First-principles data

Within r2SCAN on a learned potential's paths, vacancy-mediated B self-diffusion in tetragonal Al3 B2 Ru4 (P4/mmm) (path: the easiest that leads in all three directions) is found to have a migration barrier E_m for 3D percolation of 3.93 eV. Vacancy-mediated Zn self-diffusion in orthorhombic zinc gallium oxide (ZnGa2O4) (Imma) (ion charge: 2, path: the easiest that leads in all three directions) was studied in r2SCAN on a learned potential's paths, where its migration barrier E_m for 3D percolation equals 3.96 eV. Vacancy-mediated N self-diffusion in orthorhombic trizirconium tetranitride (Zr3N4) (Pnma) (ion charge: -3, path: the easiest that leads in all three directions) was studied in r2SCAN on a learned potential's paths, where its migration barrier E_m for 3D percolation equals 1.87 eV. Vacancy-mediated Si self-diffusion in hexagonal tungsten silicide (P6_222) (path: the easiest that leads in all three directions) was studied in r2SCAN on a learned potential's paths, where its migration barrier E_m for 3D percolation equals 0.85 eV. Ag diffusing interstitially in orthorhombic Ag4 Ba1 Sr2 (Immm) (path: the easiest that leads in all three directions) was studied in r2SCAN on a learned potential's paths, where its migration barrier E_m for 3D percolation equals 0.76 eV. Vacancy-mediated Gd self-diffusion in perovskite GdTiO3 (ion charge: 3, path: the easiest that leads in all three directions) was studied in r2SCAN+U on a learned potential's paths, where its migration barrier E_m for 3D percolation equals 3.31 eV. Within r2SCAN on a learned potential's paths, B diffusing interstitially in CrB-type manganese monoboride (path: the easiest that leads in all three directions) is found to have a migration barrier E_m for 3D percolation of 2.04 eV. Within r2SCAN+rVV10 on a learned potential's paths, vacancy-mediated Te self-diffusion in monoclinic Nb2 Te3 (C2/m) (path: the easiest that leads in all three directions) is found to have a migration barrier E_m for 3D percolation of 2.34 eV.